crystal; system; theory; remark; minimum energy thermochemically required for the reaction at 0 K [eV]
gas-phase ion-pair formation e⁻ + AlH3(py) → AlH3⁻ + pyridine⁺ + e⁻; py: pyridine; ωB97M-V//ωB97X-D3(BJ); not checked against measurements; 10.10
the gas-phase ion-pair formation e⁻ + Mo(acac) → Mo⁺ + acac⁻ + e⁻; acac: acetylacetonato; B2GP-PLYP-D3(BJ)//ωB97X-D3(BJ); "not checked against measurements; a ground state's spin is unsure"; 7.46
gas-phase ion-pair formation e⁻ + AlCl(NEt2) → Al(NEt2)⁺ + Cl⁻ + e⁻; -; PBE0-D3(BJ)//ωB97X-D3(BJ); not checked against measurements; 7.38
ZrF3⁺ formation from gas-phase ZrF3Cl (e⁻ + ZrF3Cl → ZrF3⁺ + Cl + 2e⁻); -; B2GP-PLYP-D3(BJ)//ωB97X-D3(BJ); not checked against measurements; 13.03
the gas-phase dissociative electron attachment e⁻ + IrHF3 → IrHF2 + F⁻; -; ωB97M-V//ωB97X-D3(BJ); not checked against measurements; -0.51
RhF2⁻ formation by electron attachment to gas-phase RhF3 with loss of a neutral fluorine atom; -; ωB97M-V//ωB97X-D3(BJ); not checked against measurements; -0.11
the gas-phase ion-pair formation e⁻ + MoF5(OH) → MoF5⁺ + OH⁻ + e⁻; -; CCSD(T)//ωB97X-D3(BJ); "not checked against measurements; some of this molecule's thresholds have a large triples correction"; 11.19
gas-phase electron-impact dissociative ionization TeH(SH) + e⁻ → SH⁺ + TeH + 2e⁻; -; ωB97M-V//ωB97X-D3(BJ); not checked against measurements; 12.47
gas-phase dissociative ionization e⁻ + Al(NMe2)3 → Al(NMe2)2⁺ + NMe2 + 2 e⁻; -; B2GP-PLYP-D3(BJ)//ωB97X-D3(BJ); not checked against measurements; 10.18
gas-phase dissociative electron attachment e⁻ + SiH2(SiMe3) → SiH(SiMe3) + H⁻; -; ωB97M-V//ωB97X-D3(BJ); not checked against measurements; 2.26
the gas-phase dissociative ionization e⁻ + ZnClI → ZnI⁺ + Cl + 2 e⁻; -; PBE0-D3(BJ)//ωB97X-D3(BJ); not checked against measurements; 12.59
TiCl2(NC4H8)⁻ formation by electron attachment to gas-phase TiCl3(NC4H8) with loss of a neutral chlorine atom; ligand: pyrrolidino; B2GP-PLYP-D3(BJ)//ωB97X-D3(BJ); not checked against measurements; 3.29
the gas-phase dissociative electron attachment e⁻ + Ge2H6 → GeH3⁻ + GeH3; -; r2SCAN-D4//ωB97X-D3(BJ); not checked against measurements; 1.25
electron-impact ion-pair formation from gas-phase Zn(SiH3)2 yielding Zn(SiH3)⁺ and SiH3⁻; -; CCSD(T)//ωB97X-D3(BJ); not checked against measurements; 8.35
the gas-phase ion-pair formation e⁻ + CH2=CMeCOOMe → CH3C(CH2)C(O)OCH2⁺ + H⁻ + e⁻; parent molecule: methyl methacrylate; PBE0-D3(BJ)//ωB97X-D3(BJ); not checked against measurements; 10.63
gas-phase dissociative electron attachment e⁻ + GeCl3(OEt) → GeCl3⁻ + OEt; -; PBE0-D3(BJ)//ωB97X-D3(BJ); "not checked against measurements; a structure keeps a stray imaginary mode"; -0.34
the gas-phase dissociative ionization e⁻ + SeEtCl → SeCl⁺ + C2H5 + 2 e⁻; -; PBE0-D3(BJ)//ωB97X-D3(BJ); not checked against measurements; 11.82
the gas-phase ion-pair formation e⁻ + AsH2(SiH3) → AsH2⁻ + SiH3⁺ + e⁻; -; CCSD(T)//ωB97X-D3(BJ); not checked against measurements; 9.58
GeBr2⁺ formation from gas-phase GeHBr2 (e⁻ + GeHBr2 → GeBr2⁺ + H + 2e⁻); -; B2GP-PLYP-D3(BJ)//ωB97X-D3(BJ); not checked against measurements; 10.87
the gas-phase ion-pair formation e⁻ + WBr4 → WBr3⁺ + Br⁻ + e⁻; -; PBE0-D3(BJ)//ωB97X-D3(BJ); "not checked against measurements; a ground state's spin is unsure"; 8.00
gas-phase dissociative electron attachment e⁻ + tBuF → CH3CF(CH2)CH3⁻ (as loosely held pieces) + H; parent molecule: tert-butyl fluoride; ωB97M-V//ωB97X-D3(BJ); not checked against measurements; 2.53
the gas-phase dissociative electron attachment e⁻ + Mo(EtCp)(CO) → Mo(CO)⁻ + EtCp; -; B2GP-PLYP-D3(BJ)//ωB97X-D3(BJ); "not checked against measurements; spin-contaminated; a ground state's spin is unsure"; 3.83
the gas-phase dissociative ionization e⁻ + Ti(NEtMe)3 → Ti(NEtMe)2⁺ (rearranged) + NEtMe + 2 e⁻; -; r2SCAN-D4//ωB97X-D3(BJ); not checked against measurements; 8.58
gas-phase electron-impact dissociative ionization e + AlCl(OSiH3) → AlCl⁺ + SiH3O + 2e; -; r2SCAN-D4//ωB97X-D3(BJ); not checked against measurements; 12.80